Simulation summary

bond-switch-generated a-SiO2 of normal density, one triplet O2 molecule by rev-vdW-DF2 on r²SCAN+rVV10 geometries (remark: not checked against measurements; the glass is a bond-switching model; the search can miss sites where the gas takes an electron or reacts; in some cells a structure isn't fully relaxed) -> ΔE_sol (free gas → lowest-energy site, negative if exothermic, median over 5 cells) -0.24 eV